Calculated properties

Ca2InSbN4 [Pmn21, #31]; r2SCAN; volume: 16.6 Å³ per atom